Formula  Space group  Case  Functional  Remark  Result
TiI4* → TiI3* + I* on the Al-terminated Al3Ti(110) surface with 3.6 CH3CH(CH2)CH3/nm² preadsorbed  -  1.4 nm² cell  harmonic transition-state theory on rev-vdW-DF2  this method missed its lab check on clean surfaces' barriers; any barrier to entering the layer is left out; may be too fast, as any rise to the separated fragments isn't counted  log10 of the probability of reaction per impinging gas molecule at 300 °C, provided the layer does not block it -6.6
reaction NiCpN* → NiN* + (Cp)* on Al-terminated Ni2Al3(10-11)  -  -  RPBE//rev-vdW-DF2  this method puts whole depositions too far uphill  surface reaction energy ΔE, each adsorbate in its own cell 0.68 eV
In-Zn-O in the amorphous phase (In:Zn at. ratio 5:1)  -  Zn atom (bonded to 4 O at 1.89 to 2.09 Å), defect-free, quenched sample 7  r²SCAN with semicore states  such values missed their lab check; a learned potential made the glass  electric quadrupole interaction constant C_Q(⁶⁷Zn) 26.7 MHz
CuAu-I ordered InGaAs2  P-4m2  C at the As position paired with Te at the As position, In and Ga in alternate (001) planes (the real alloy is mostly random), charge 0, Cs symmetry, local vibrational mode: the 3rd highest of 3  HSE06 at r²SCAN's lattice  -  harmonic frequency calculated in the 64-atom host supercell with one k-point 520 cm-1
Na_i in amorphous Ru50Ti50  -  relaxed from the largest voids, mean over sites  DFT (r2SCAN)  a learned potential made the glass  atoms-in-molecules (AIM) charge on Na at the saddle of the easiest diffusion jump 0.70 e; atomic volume of Na from Bader analysis, saddle point of the easiest hop 7.2 Å³; Na magmom at the transition state of the easiest hop 0 Bohr magnetons; NN distance of Na (saddle point, lowest-barrier hop) 2.51 Å
hexagonal Pd2Si  P-62m  W at the Pd position, the lowest of the inequivalent sites  PBEsol on r²SCAN geometries  not checked against measurements  solution energy of W relative to bulk W and bulk Pd 2.44 eV
In-Ga-O in the amorphous phase (In:Ga at. ratio 2:1)  -  Ga atom (bonded to 4 O at 1.81 to 1.95 Å), defect-free, quenched sample 3  r²SCAN with semicore states  such values missed their lab check; a learned potential made the glass  gallium-71 quadrupolar coupling C_Q -11.9 MHz
tetragonal BaTiO3(001) thin film (space group P4mm) with aluminum (001) top and bottom electrodes shorted together  -  16 cation planes thick, ending in TiO2 below and BaO above, fcc Al strained to fit the film, started as one domain, polarized toward the top interface, polarity named as it started  r²SCAN+rVV10  not checked against measurements; the film split into two opposed domains, so its polarization and field are only means; an electrode reconstructed  out-of-plane strain at the film centre with respect to bulk constrained to the same in-plane lattice -1.1 %
V_P near the interface of pseudomorphic In0.5Ga0.5As on InP(001)  -  8.2 Å into the InP from interface 1, at a site bonded to 4 In  DFT (r2SCAN)  one site in one model; shallow levels aren't counted  lowest-energy charge state over the entire In0.5Ga0.5As bandgap 1 e
α-quartz SiO2(0001) with 9.7 F per nm²  -  etch step (*O)2SiF2 + CF3(g) → (*O)SiF2(CF3) + *O• (CF3• breaking the Si-O back bond, from the Si side), 1.44 nm² cell  rev-vdW-DF2//r²SCAN+rVV10  r2SCAN+rVV10 missed its lab check on barriers; semilocal DFT tends to lower or remove radicals' barriers  forward activation barrier starting from the adsorbed reactant 2.56 eV; TS energy relative to separated reactants 2.45 eV; activation energy of the reverse reaction 0.03 eV; overall activation energy, taken as the largest climb from any state to a later one 2.56 eV
In-Zn-O in the amorphous phase (In:Zn at. ratio 2:1)  -  O atom (bonded to 2 In and 2 Zn at 2.00 to 2.16 Å), defect-free, quenched sample 8  LAK on r²SCAN geometries  such values missed their lab check; a learned potential made the glass  C_Q(¹⁷O) -3.25 MHz
Ga-Zn-O in the amorphous phase (Ga:Zn at. ratio 2:1)  -  O atom (bonded to 3 Ga; 2.91 Å from the defect) at an O vacancy with one H 3.0 Å away (charge -1; as H on metal; the missing O was bonded to 2 Ga and 2 Zn; the metals nearest to the vacant site are Ga at 1.1 Å, Ga at 1.7 Å, Zn at 2.5 Å, Ga at 3.2 Å and Zn at 3.4 Å)  DFT (r2SCAN)  not checked against measurements; a learned potential made the glass; metals trap two of the electrons; includes a lasting rearrangement of the glass; without the cell's charged background, about 0.2 eV higher per unit of positive charge; with the core hole its sign may differ  initial-state oxygen 1s core-electron binding energy minus its mean value in the film without defects -0.22 eV; O 1s binding energy shift without final-state effects, relative to the same atom in the absence of the defect 0.41 eV
RuF4 adsorbed on Al/Ru-terminated RuAl(110)  -  -  detailed balance with unit sticking on rev-vdW-DF2  this method missed its lab check on binding energies; some starts fell apart, so it may be short-lived  log10(k_d/s⁻¹) for desorption at 200 °C -36.2; log10(k_d/s⁻¹) for desorption at 300 °C -26.7; log10(k_d/s⁻¹) for desorption at 400 °C -20.0
non-crystalline In–Ga–Zn oxide with [In]:[Ga]:[Zn] = 1:4:1  -  Ga atom (bonded to 4 O; 2.75 Å from the defect) at interstitial H (charge -1; as a hydroxyl; nearest metals Ga at 2.2 Å, Ga at 2.7 Å, Ga at 2.7 Å, Ga at 2.8 Å and In at 3.0 Å)  HSE06 on r²SCAN geometries  such values missed their lab check; a learned potential made the glass; metals trap two of the electrons, and in HSE06 such forms are almost never as stable as charge +1; includes a lasting rearrangement of the glass  gallium-71 quadrupolar coupling C_Q -17.5 MHz
reaction Si3H8* + Cl* → SiH3SiH2SiH2* + HCl* on Si-terminated PtSi(011) (axes b < a < c) precovered with 6.3 Cl per nm²  -  1.58 nm² cell  harmonic transition-state theory on rev-vdW-DF2  this method missed its lab check on clean surfaces' barriers; the layer rearranges into a higher form than its reference, and a lower one may exist  common logarithm of the rate constant of the forward reaction in s⁻¹ per site, at 200 °C and unit coverages -4.3; common logarithm of the rate constant of the forward reaction in s⁻¹ per site, at 300 °C and unit coverages -1.6; common logarithm of the rate constant of the forward reaction in s⁻¹ per site, at 400 °C and unit coverages 0.3
hydroxylated α-Al2O3(0001), with 15.3 bridging OH per nm²  -  band of the O-H stretch of hydrogen-bonded OH bonded to two Al and Zn (the lower in wavenumber of 2 such; one mode per cell) at the reacting site after the step O-SiMe3* + ZnEt2 → O-ZnEt* + SiMe3Et (earlier: SiMe3(NMe2) binds at O-H and loses NMe2 as HNMe2), 1.4 nm² cell  r²SCAN+rVV10  the product may have lower forms  mean length of the bonds involved in the stretch 0.977 Å; bond-projected interatomic force constant in Cartesian coordinates 42.1 eV/Å²; H···O hydrogen-bond length 2.02 Å